Simulation summary

freestanding (011)-oriented Hf0.5Zr0.5O2 thin film 8 cation layers thick, cut from the ferroelectric orthorhombic Pca2_1 phase, polar axis c, Hf and Zr in alternate planes, with 1 × (O replaced by N on the positive face and H⁺ added on the negative face) per 37 Å² cell / LDA on r2SCAN+rVV10 geometries (remark: not checked against measurements; sensitive to the arrangement of H) / E_vac(P+ face) − E_vac(P− face) 0.26 eV
freestanding (111)-oriented HfO2 thin film 5 cation layers thick, cut from the ferroelectric orthorhombic Pca2_1 phase, polar axis c, with 2 × (O replaced by 2 F) on each face per 45 Å² cell / r2SCAN on r2SCAN+rVV10 geometries (remark: not checked against measurements; it may have no barrier to the lower form; only metastable) / E_vac(P+ face) − E_vac(P− face) -1.66 eV
freestanding AlN thin film with (0001) orientation and 4 cation layers derived from the wurtzite structure (P63mc), 2×2 cell, with 3 × (OH⁻ added on the positive face and H⁺ added on the negative face) per 33 Å² cell / r2SCAN on r2SCAN+rVV10 geometries (remark: not checked against measurements; sensitive to the arrangement of H) / E_vac(P+ face) − E_vac(P− face) 1.24 eV
a free-standing (011) film of 6 cation layers cut from polar orthorhombic (Pca21) ZrO2, polar axis c, with 1 × (OH⁻ added on the positive face and H⁺ added on the negative face) per 38 Å² cell / LDA on r2SCAN+rVV10 geometries (remark: not checked against measurements; sensitive to the arrangement of H) / E_vac(P+ face) − E_vac(P− face) 0.86 eV